DFT results

Q: What does r2SCAN molecular dynamics give for the recoil ejection of HfCl from the surface of chlorinated m-HfO<sub>2</sub>(-111) with 2.3 terminal Cl and 6.9 bridging Cl per nm² (one trajectory at a recoil energy of 22.87 eV, collective outward-normal kick to HfCl including bridging ligands, 4 Hf-O, 2 Hf-Cl and 2 Cl-Hf surface bonds, Hf 2.16 Å below the highest atom, 1.31 nm² cell, 0 K, departing species defined as the kicked atoms and any ligands hanging on them, excluding any that split off) (remark: may be off, as the trajectory didn't conserve energy well)?
A: The sphere-integrated spin magnetization of the escaping fragment at 113.14 fs is 0.00 μ_B, the sphere-integrated spin magnetization of the escaping fragment at 149.85 fs is 0.00 μ_B, the sphere-integrated spin magnetization of the escaping fragment at 191.74 fs is 0.00 μ_B, the sphere-integrated spin magnetization of the escaping fragment at 234.13 fs is 0.00 μ_B, the sphere-integrated spin magnetization of the escaping fragment at 273.16 fs is 0.00 μ_B and the sphere-integrated spin magnetization of the escaping fragment at 316.35 fs is 0.00 μ_B.

Q: What does PBEsol ΔSCF on r2SCAN geometries give for a Si–Y defect pair (Si<sub>Al</sub>–Y<sub>Al</sub>) in α-aluminium oxide (R-3c) (charge +1, atom: Si with 6 O at 1.79 to 1.86 Å, part of the defect) (remark: such values missed their lab check; the frozen core may make Si's shifts 10 to 20% too large)?
A: The Si 2p XPS chemical shift vs. Si on the Al site (q = +1) is -0.15 eV.

Task: estimate the PBEsol result for a F-on-Se substitution (F<sub>Se</sub>) in ZnSe (zinc(II) selenide) (defect charge +1, F relaxes away from the ideal site) (remark: rough, as a distortion around the defect is nearly unstable).
Answer: on-site spring constant k<sub>min</sub> of fluorine in the most compliant direction 1.2 eV/Å², on-site force constant of F along the intermediate principal axis 3.0 eV/Å² and maximum principal value of the onsite force-constant tensor Φ<sub>ii</sub> of the fluorine atom 7.4 eV/Å²

Q: What does RPBE//r2SCAN+rVV10 give for the reaction Hf* + 4 F* + 3 iPrOH(g) → Hf vacancy + HfF(OiPr)3(g) + 3 HF(g) at a top Hf atom (originally bonded to 6 F; already out on the surface, 6.3 Å from its lattice site) on fluorinated monoclinic HfO2(-111), with 18.3 F per nm² (in a rebuilt form of the surface, 1.31 nm² cell) (remark: r2SCAN+rVV10 missed its lab check on which materials etch; the surface has many rebuilt forms, and lower ones may exist; the surface is metastable, as it has a lower form)?
A: The overall ΔE per removed atom is 2.46 eV.

Q: What does HSE06-D3(BJ)//r2SCAN+rVV10 give for the etch step *TiCl + HF(g) → *TiCl-F + H (on 1 O) (HF splitting its H-F bond) on chlorinated rutile TiO2(110), with 2.6 terminal Cl and 2.6 bridging Cl per nm² (1.15 nm² cell) (remark: not checked against measurements; includes the strain of a crowded layer; sensitive to the slab's thickness)?
A: The energy of adsorption before the reaction step (negative if bound) is -0.86 eV.

Task: estimate the HSE06-D3(BJ)//r2SCAN+rVV10 result for the etch step (*Si)3Si(OH) + HCl(g) → (*Si)2SiCl(OH) + *SiH (HCl breaking the Si-Si back bond) on OH-functionalized silicon (111) with a single Si-OH bond at each outermost atom (periodic slab with a lateral area of 1.15 nm²) (remark: not checked against measurements).
Answer: relative energy of the product (separated reactants = 0) -0.09 eV and reaction energy E<sub>rxn</sub> of product formation at the best site located, referenced to infinitely separated reactants -0.32 eV

Task: estimate the HSE06 result for Zr on Si's site next to a vacancy of Si in alpha-quartz SiO2 (P3221) (in its lowest form at each charge) (remark: the supercell may bias an open shell's anisotropy; depends on the cell's size; not checked against measurements).
Answer: thermodynamic transition level ε(0/-1) relative to the valence band maximum at a hydrostatic volumetric strain of -1.5% 2.523 eV, thermodynamic transition level ε(0/-1) relative to the valence band maximum at a hydrostatic volumetric strain of +1.5% 2.510 eV, (0/-1) charge transition level above the VBM at -2% biaxial strain in the (001) plane 2.428 eV, defect level E(0/-1) − E<sub>v</sub> in the most stable orientation, uniaxially stressed along [100] to -1% strain 2.384 eV and defect level E(0/-1) − E<sub>v</sub> in the most stable orientation, uniaxially stressed along [100] to +1% strain 2.490 eV

Q: What does ωB97X-D3(BJ) give for gaseous InBr3(C2H4)⁻ (doublet, in loosely held pieces, anion of: tribromo(ethylene)indium)?
A: The d<sub>min</sub>(In–Br) is 2.571 Å and the d<sub>min</sub>(In–C) is 4.059 Å.

Q: What does PBEsol on HSE06+D3(BJ) geometries give for an S vacancy with added 2 F (charge 0; 0.8 Å into the monolayer MoS2 from the interface; nearest its centre are F at 1.6 Å, S at 2.2 Å and S at 2.3 Å) in a stack of a-SiO<sub>2</sub> on monolayer MoS<sub>2</sub> (remark: atoms' shifts narrowly missed their lab check; one small model of the interface)?
A: The defect-induced S 2p BE shift in the initial-state approximation (one atom, 2.2 Å from the defect center) is 0.13 eV, the defect-induced S 2p BE shift in the initial-state approximation (one atom, 2.3 Å from the defect center) is 0.13 eV, the defect-induced Mo 3d BE shift in the initial-state approximation (one atom, 2.7 Å from the defect center) is 0.45 eV, the defect-induced Mo 3d BE shift in the initial-state approximation (one atom, 2.9 Å from the defect center) is 0.40 eV, the defect-induced Mo 3d BE shift in the initial-state approximation (one atom, 3.3 Å from the defect center) is 0.09 eV and the defect-induced O 1s BE shift in the initial-state approximation (one atom, 3.3 Å from the defect center) is -0.24 eV.

Q: What does HSE06 ΔSCF on r2SCAN geometries give for a Cl–P defect pair (Cl<sub>C</sub>–P<sub>Si</sub>) in 4H-carborundum (4H polytype, charge 0, on the C site with 4 Si at 1.88 to 1.90 Å and the Si site with 4 C at 1.89 to 1.90 Å, atom: P with 3 C at 1.81 Å and 3 Si at 2.47 Å, part of the defect) (remark: such values missed their lab check, which had only other elements)?
A: The P 2p XPS chemical shift vs. P on the Si site (q = +1) is -2.07 eV.

Q: What does rev-vdW-DF2 give for the reaction 3/4 Pt(s) + H2O2(g) → 1/4 Pt3O4(s) + H2O(g) (remark: not checked against measurements)?
A: The E<sub>elec</sub>(products) − E<sub>elec</sub>(reactants) is -1.96 eV, the reaction free energy at 200 °C with each gas at 1 bar is -1.85 eV, the reaction free energy at 300 °C with each gas at 1 bar is -1.82 eV and the reaction free energy at 400 °C with each gas at 1 bar is -1.80 eV.

Task: estimate the RPBE//rev-vdW-DF2 result for the reaction Al(iPr-amd)Cl2* → AlCl2* + iPr-amd* on Al-terminated Ni2Al3(10-11) (iPr-amd: N,N'-diisopropylacetamidinate) (remark: the reactant is unbound in this method, so this means little).
Answer: activation barrier relative to the adsorbed reactant 0.43 eV

Q: What does r2SCAN+rVV10 give for a C atom (bonded to H and 2 C; one of 3 alike) of intact adsorbed pyridine on Cu<sub>2</sub>O(111) (clean surface) (adsorbed at an areal density of 0.81/nm²) (remark: another termination may be more stable; the surface is metastable, as it has a lower form; includes a rearrangement of the slab)?
A: The length of the C–H bond is 1.08 Å, the lower end of the C–C bond-length range is 1.38 Å, the upper end of the C–C bond-length range is 1.39 Å and the height above the topmost non-hydrogen atom of the adsorbate-free surface is 3.3 Å.

Q: What does harmonic transition-state theory on optB88-vdW//rev-vdW-DF2 give for the reaction chd* → cyclo[CH2CHCHCHCHCH]* + H* on Rh(111) precovered with 1.9 (EtCp) per nm² (1.57 nm² cell, chd: 1,3-cyclohexadiene) (remark: the same calculation in rev-vdW-DF2 missed its lab check on clean surfaces' barriers; may be too fast, as any rise to the separated fragments isn't counted)?
A: The base-10 logarithm of the forward reaction rate constant in s⁻¹ at 200 °C is 9.3, the base-10 logarithm of the forward reaction rate constant in s⁻¹ at 300 °C is 10.0 and the base-10 logarithm of the forward reaction rate constant in s⁻¹ at 400 °C is 10.5.

Task: estimate the ωB97M-V//ωB97X-D3(BJ) result for the product complex of the gas-phase protolysis InCp + CH3SH → In(CH3S) + CpH (multiplicity = 1) (remark: not checked against measurements).
Answer: ΔH_298 with respect to the isolated reactants 20.2 kJ mol⁻¹

Q: What does PBEsol on rescaled r2SCAN geometries give for the Co_Cu-O_i pair in Cu (copper) (Fm-3m) (supercell, N<sub>sites</sub> = 108) (remark: not checked against measurements)?
A: The binding energy (most stable structure identified, positive for attraction and negative for repulsion) is 0.277 eV.

Task: estimate the ωB97M-V/SMD//B3LYP-D4 result for the wet-etch step in which H<sub>3</sub>PO<sub>4</sub> in water breaks the Y-O bond of the Y<sub>2</sub>O<sub>3</sub> cluster model YF<sub>2</sub>(H<sub>2</sub>O)-OY(OH)<sub>2</sub>(H<sub>2</sub>O) (extra explicit waters: 3, etchant: 1 M, path: new group binds to the metal first) (remark: this method missed its lab check; rough, as its top isn't a saddle; the metal has fewer neighbors than in many solids, so may react far more easily than its film; the metal may hold too few waters; ωB97M-V's barriers on metals are below measured ones; forms with a further bridge, which can be much lower, were left out).
Answer: ΔG‡ at 25 °C (maximum rise in G from the reactants or any prior minimum) 42.0 kJ mol⁻¹ and log10 k (Eyring, per bond, k in s⁻¹, 25 °C, 1 M etchant) 5.4

Task: estimate the harmonic transition-state theory on RPBE//rev-vdW-DF2 result for the reaction SiHCl3* → SiCl3* + H* on Ni-terminated δ-Ni2Si(100) (axes b < a < c) precovered with 5.7 Cl per nm² (1.05 nm² cell) (remark: may be too fast, as any rise to the separated fragments isn't counted; the reactant is unbound in this method, so this means little).
Answer: base-10 logarithm of the forward reaction rate constant in s⁻¹ at 200 °C 10.8, base-10 logarithm of the forward reaction rate constant in s⁻¹ at 300 °C 11.2 and base-10 logarithm of the forward reaction rate constant in s⁻¹ at 400 °C 11.5

Q: What does HSE06 give for a Ge–S defect pair (Ge<sub>C</sub>–S<sub>C</sub>) in C (carbon) (Fd-3m) (charge -1, spin 1/2, about Cs symmetry, nucleus: Ge with 3 C at 1.77 to 1.78 Å and 1 S at 1.98 Å, part of the defect, 2.71 Å from the atom with the most spin) (remark: the isotropic part lacks core polarization)?
A: The smallest-magnitude principal value of the ⁷³Ge hyperfine tensor is -14.0 MHz, the ⁷³Ge principal hyperfine coupling constant of intermediate magnitude is -14.4 MHz and the germanium-73 hyperfine interaction along the principal axis of strongest coupling is -15.2 MHz.

Task: estimate the r2SCAN result for an O atom (bonded to 1 In and 2 Zn; 3.36 Å from the defect) at an O vacancy (charge 0; the missing O was bonded to 1 In and 2 Zn; nearest metals Zn at 1.4 Å, Zn at 1.7 Å, In at 1.9 Å, Zn at 3.4 Å and Zn at 3.5 Å) in amorphous ternary oxide containing indium and zinc in a mole ratio of 1 to 1 (remark: not checked against measurements; a learned potential made the glass; with the core hole its sign may differ).
Answer: initial-state ΔBE(O 1s) vs. the O mean in the defect-free film -0.47 eV and change in the atom's initial-state O 1s binding energy on introducing the defect -0.07 eV

Q: What does PBE0-D3(BJ)/SMD//B3LYP-D4 give for the aqueous cleavage of the Si-O bond of SiF3-OSiH3 (a cluster model of SiO2) by F⁻ (no further explicit waters, etchant at 1 mol/L, associative path) (remark: this method missed its lab check; no saddle was found, so a constrained structure stands in for it; with so few waters the separated reactants lie too high, so the etchant seems too reactive)?
A: The Gibbs free energy change ΔG on going from the separated reactants to the second TS (Si–O scission) at 25 °C is 34.8 kJ mol⁻¹.

Task: estimate the r2SCAN result for ZnS (zinc(II) sulfide) (F-43m) (tensile loading in the [100] direction, uniaxial stress state).
Answer: minimum acoustic wave modulus ρv_min² (30% strain in tension) 1.2 GPa

Q: What does PBEsol on rescaled r2SCAN geometries give for a substrate-free layer, 1.18 nm thick, parallel to the (111) plane of Mo (molybdenum) (Im-3m) (thickness: 13 atomic layers, top-side adsorbate: ordered Cl at 5.8 atoms/nm², temperature: 300 K, transport direction: [1-21]) (remark: not checked against measurements)?
A: The ballistic conductance per unit width at E − E<sub>F</sub> = -0.2 eV is 6.63 G₀/nm, the ballistic conductance per unit width at E − E<sub>F</sub> = -0.1 eV is 6.40 G₀/nm, the ballistic conductance per unit width at E − E<sub>F</sub> = +0.1 eV is 7.56 G₀/nm and the ballistic conductance per unit width at E − E<sub>F</sub> = +0.2 eV is 5.12 G₀/nm.

Q: What does HISS give for a Ga dangling bond with three N back-bonds and added SH near the SiO<sub>2</sub> interface on the polar faces of Al<sub>0.25</sub>Ga<sub>0.75</sub>N (in Al<sub>0.25</sub>Ga<sub>0.75</sub>N, 0.6 Å from the metal-polar Al<sub>0.25</sub>Ga<sub>0.75</sub>N(0001)/SiO<sub>2</sub> interface (no. 1)) (remark: one site in one model; the site was built around H, so may be tight; a lower structure may be missing; the passivant also bonds to other atoms; the passivant doesn't stay bonded at the defect; the defect moves or rebonds away from this site; its depth differs with its charge; not checked against measurements)?
A: The binding energy of SH at the defect relative to a free SH radical (positive if bound), same charge +1 before and after is 0.82 eV.